Computed values

TaNbO5 (Imma)
functional: DFT-PBE
heat of formation: -2.77 eV atom⁻¹

Ni3Co3Sn2 (Pmm2)
functional: DFT-PBE
heat of formation: -0.02 eV atom⁻¹

NbGeO4 (I-4m2)
functional: DFT (LDA)
heat of formation: -2.33 eV atom⁻¹

PbHgSe2 (P3m1)
functional: PET-MAD-S 1.6 (machine-learned potential)
remark: doubtful: it includes the strain energy of another functional's geometry
heat of formation: -0.34 eV atom⁻¹

BiRuAl2O6 (R3)
functional: DFT-PBE
remark: doubtful: it includes the strain energy of another functional's geometry
heat of formation: -1.73 eV atom⁻¹

In3Ga5N8 (Pm)
functional: MACE-MPA-0 (machine-learned potential)
heat of formation: -0.30 eV atom⁻¹

AlYLu2O6 (R32)
functional: TPSS
remark: doubtful: it includes the strain energy of another functional's geometry
heat of formation: -3.31 eV atom⁻¹

Ca2ScNbO6 (P4/mmm)
functional: BLYP
remark: doubtful: it includes the strain energy of another functional's geometry
heat of formation: -3.12 eV atom⁻¹